Simulation summary

transition-state theory on r2SCAN+rVV10 run on W (110), bare, reaction LaCp3 → C15H14La* + H* (by C-H scission; LaCp3 = tris(cyclopentadienyl)lanthanum) at a full inhibitor layer of aniline (bound by aniline → C6H6N* + ½ H2; 2.7 per nm²), cell footprint 1.48 nm², gas pressure set to 10 Pa (remark: not checked against measurements; an unconfirmed saddle; the inhibitors move aside, over an unknown barrier; with estimated vibrations) finished: Arrhenius activation energy of the reaction from the adsorbed state (250 °C) = 1.31 eV, log10 of the prefactor of the reaction from the adsorbed state in s⁻¹ (250 °C) = 13.1, log10 of the rate constant of the reaction from the adsorbed state in s⁻¹ (250 °C) = 0.5, log10 of the reverse rate constant in s⁻¹ (250 °C) = 5.3, log10 of the reaction probability per collision (250 °C) = -5.7
transition-state theory on r2SCAN+rVV10 run on methylated amorphous SiO2 with 2.8 × 10¹⁴ Si-CH3/cm² and 1.4 × 10¹⁴ OH/cm² (SiOCH model), reaction C2H3O2* + N2H4 → AcOH + NHNH2* at a full inhibitor layer of acetic acid (bound by AcOH + OH* → C2H3O2* + H2O; 0.7 per nm²), cell footprint 1.45 nm², gas pressure set to 10 Pa (remark: this method missed its lab check on layers' densities and losses; a higher saddle may lie on the way; one patch of a glass that a learned potential made; the slab may have a lower form) finished: Arrhenius activation energy of the reaction from the adsorbed state (250 °C) = 0.68 eV, log10 of the prefactor of the reaction from the adsorbed state in s⁻¹ (250 °C) = 12.6, log10 of the rate constant of the reaction from the adsorbed state in s⁻¹ (250 °C) = 6.1, log10 of the reverse rate constant in s⁻¹ (250 °C) = 9.8, log10 of the reaction probability per collision (250 °C) = -6.9
transition-state theory on r2SCAN+rVV10 run on amorphous HfO2 with 6.7 OH/nm², reaction O-H* + B2H6 → O-B2H5* + H2, cell footprint 1.19 nm², gas pressure set to 10 Pa (remark: this method missed its lab check on sticking probabilities; a lower path may exist; one patch of a glass that a learned potential made; other bonds change too) finished: Arrhenius activation energy of the reaction from the adsorbed state (250 °C) = 0.61 eV, log10 of the prefactor of the reaction from the adsorbed state in s⁻¹ (250 °C) = 10.9, log10 of the rate constant of the reaction from the adsorbed state in s⁻¹ (250 °C) = 5.0, log10 of the reverse rate constant in s⁻¹ (250 °C) = 2.1, log10 of the reaction probability per collision (250 °C) = -5.9
transition-state theory on rev-vdW-DF2//r2SCAN+rVV10 run on Cu (100), bare, reaction Ru(tmm)(CO)3 → Ru(tmm)(CO)2* + CO* (Ru(tmm)(CO)3 = tricarbonyl(trimethylenemethane)ruthenium) at a full inhibitor layer of aniline (bound by aniline → C6H6N* + ½ H2; 3.9 per nm²), cell footprint 1.01 nm², gas pressure set to 10 Pa (remark: not checked against measurements; a surface atom is drawn up, over an unknown barrier; from a constrained structure, not a true saddle; with estimated vibrations) finished: Arrhenius activation energy of the reaction from the adsorbed state (250 °C) = 2.39 eV, log10 of the rate constant of the reaction from the adsorbed state in s⁻¹ (250 °C) = -10.2, log10 of the reverse rate constant in s⁻¹ (250 °C) = 11.7, log10 of the forward rate per site in s⁻¹, ignoring the reverse reaction (250 °C) = -19.7
transition-state theory on optB88-vdW//r2SCAN+rVV10 run on TiN(100) (clean surface), reaction MoCl5 → MoCl4* + Cl* at a full inhibitor layer of iodoethane (bound by EtI → C2H5* + I*; 1.7 per nm²), cell footprint 1.78 nm², gas pressure set to 10 Pa (remark: not checked against measurements; its electronic state is in doubt; the inhibitors move aside, over an unknown barrier; with estimated vibrations) finished: Arrhenius activation energy of the reaction from the adsorbed state (400 °C) = 0.95 eV, log10 of the rate constant of the reaction from the adsorbed state in s⁻¹ (400 °C) = 6.1, log10 of the reverse rate constant in s⁻¹ (400 °C) = 7.2, log10 of the forward rate per site in s⁻¹, ignoring the reverse reaction (400 °C) = 4.1
transition-state theory on rev-vdW-DF2//r2SCAN+rVV10 run on Ru (0001), bare, reaction Co(CO)3(NO) → Co(CO)2(NO)* + CO* at a full inhibitor layer of (dimethylamino)trimethylsilane (bound by SiMe3(NMe2) → SiC5H14N* + ½ H2; 1.9 per nm²), cell footprint 1.57 nm², gas pressure set to 10 Pa (remark: not checked against measurements; from a constrained structure, not a true saddle; the inhibitors move aside, over an unknown barrier; the top may be a constrained point on the way into the layer; with estimated vibrations) finished: Arrhenius activation energy of the reaction from the adsorbed state (250 °C) = 0.56 eV, log10 of the rate constant of the reaction from the adsorbed state in s⁻¹ (250 °C) = 5.2, log10 of the reverse rate constant in s⁻¹ (250 °C) = -19.7, log10 of the reaction probability per collision (250 °C) = -9.4